| crystal | case | method | remark | result |
|---|---|---|---|---|
| the reaction SiF2I2* → SiFI2* + F* on Si-terminated HfSi(210) (axes b < c < a) | - | r2SCAN+rVV10//rev-vdW-DF2 | not checked against measurements; an adsorbate has partly split | energy of reaction with all species adsorbed separately -0.85 eV |
| reaction Al(C2H5)2(Cp)* → Al(C2H5)2* + (Cp)* on Al-terminated θ-CuAl2(001) | - | optB88-vdW//rev-vdW-DF2 | the same calculation in rev-vdW-DF2 missed its lab check; an adsorbate's ring lies on the surface, and has nearly left its metal | forward activation barrier from the adsorbed reactant 0.18 eV |
| dissociation of adsorbed Ta(CH3O)4N into adsorbed Ta(CH3O)4 and adsorbed N on the N-terminated (10-11) surface of ε-TaN | - | rev-vdW-DF2 | this method missed its lab check; the saddle has no imaginary mode on a rigid slab; the barrier may be too low, as DFT didn't follow the whole path | forward activation barrier from the adsorbed reactant 0.69 eV |
| InGaZnO4 in a low-density amorphous state at 5.53 g/cm³ | Ga atom (neighbours O at 1.85, 1.87, 1.91, 1.97 and 2.10 Å; nearest metal Zn at 2.71 Å; 2.73 Å from the defect) at interstitial H (charge +1; as a hydroxyl; nearest metals Zn at 2.4 Å, Ga at 2.7 Å, Zn at 2.8 Å, Ga at 2.8 Å and Zn at 2.9 Å) | r2SCAN meta-GGA | such values missed their lab check; a learned potential made the glass; the sign means little, as η is near 1 | C_Q (e²qQ/h) of ⁷¹Ga -14.3 MHz; quadrupolar asymmetry parameter ηQ 0.95 |
| Al(N(CH3)2)2(ads) + ZrI4(ads) → Al(N(CH3)2)2I(ads) + ZrI3(ads) on Al-terminated D0₂₃-ZrAl3(110) | - | r2SCAN+rVV10//rev-vdW-DF2 | the same calculation in rev-vdW-DF2 missed its lab check | activation energy relative to the separately adsorbed reactants 0.56 eV |
| Si(100)-(2×1) with one NH2 and one H on each dimer, all NH2 on the same side of the dimer row | recoil ejection of H from the surface, kick along the outward normal to the H atom, which has 1 H-Si bond to the surface and lies 0.89 Å below the highest atom, 1.18 nm² cell at 0 K | r2SCAN molecular dynamics | this method missed its lab check on differences between elements' cohesive energies | Eth for recoil ejection 3.59 eV; threshold recoil energy normalized to the frozen-atom removal energy 1.03 |
| Si-face 4H-SiC(0001) with 1 ML of H in on-top sites | F atom (in ClF, which has no bond to the surface; bonded to Cl) of reacted ClF3 (split into ClF (with no bond to the surface) and 2 × F (on Si)), coverage 1.02 per nm² | r2SCAN ΔSCF on r2SCAN+rVV10 geometries | other products may be lower; less sure, as electrons probably drifted into a level that the hole pulls down; a charge-transfer final state, so the main line may lie higher | EB(F 1s) (adsorbate-free surface E_vac = 0, calibrated to one experimental line) 689.03 eV |
| a bilayer of PtSSe (Se-Pt-S from the bottom) on H-MoTe2 in AbA CbA stacking | sites lettered from the bottom, anions in capitals, strained to a common lattice | DFT-LDA | not checked against measurements | VBM relative to the vacuum level above -6.011 eV; E_CBM w.r.t. the vacuum above the top surface -5.034 eV |
| aqueous conversion of [V(C3H2O4)(H2O)4]⁺ (octahedral, triplet, ligand bound by 2 carboxyl O) to [V(C3H3O4)(OH)(H2O)4]⁺ (octahedral, triplet, ligand bound by 1 carboxyl O, protonated at carboxyl O) | balanced by liquid water; ligand, in any protonation state: malonate | LC-ωPBE-D3(BJ)/SMD//B3LYP-D4 with no outer waters | not checked against measurements | standard Gibbs free energy change at 25 °C 19.9 kJ mol⁻¹ |
| uncharged 180° DW in SnS-type SnGeSe2 monolayer (top sublayer Ge/Se, bottom sublayer Sn/Se) | started on a row with an upper metal, two walls per 10 cells | DFT (PBEsol) | not checked against measurements; the wall may be at a saddle, and functionals differ widely | domain wall energy (negative if stripe domains are favored) 30.03 meV/Å; DW thickness via the steepest gradient between neighbouring rows 7.7 Å; peak polar displacement between the walls normalised to that of the uniformly polarised layer 0.98 |
| [Sr(C2HO4)(H2O)6]+ (solvent: water) | dodecahedral, singlet, ligand bound by 2 carboxyl O, protonated at carboxyl O; ligand, in any protonation state: oxalate | ωB97M-V/SMD//B3LYP-D4 with no outer waters | - | minimum Wiberg bond order between Sr and a carboxyl O of the ligand 0.04; Sr–O(ligand carboxyl) Wiberg bond order (max.) 0.06; Wiberg index of the strontium–water bond 0.05 |
| otherwise H-covered Ge(110) | reaction F* + H* → HF(g) (recombinative desorption) at two bonded surface atoms (Ge-F and Sn-H), 1.36 nm² cell | HSE06-D3(BJ)//r2SCAN+rVV10 with a CCSD(T) cluster correction | not checked against measurements | ΔE_rxn (separated products) 1.24 eV; reaction energy ΔE before by-product desorption, products adsorbed 0.97 eV; desorption energy of the gas-phase product 0.27 eV |